First-principles data

crystal & method & remark & result \\
\hline
GaN covered by Ti0.6Si0.4O1.45N0.36 & r2SCAN with hybrid band edges & a learned potential made the glass & hole tunneling barrier 0.47 eV \\
Mg(0001) bonded to W-terminated WC(0001) (tungsten carbide type) & r2SCAN+rVV10 & - & ideal work of separation (W_sep) 2.55 J m-2; work of adhesion (lesser of the work of separation and twice the metal surface energy) 1.33 J m-2; θc 0 degrees; separation between the metal and substrate slabs 2.49 Å \\